Q: What does DFT-r2SCAN give for Zn2Sb (P63/mmc)?
A: The E$_f$ is 0.16 eV per atom.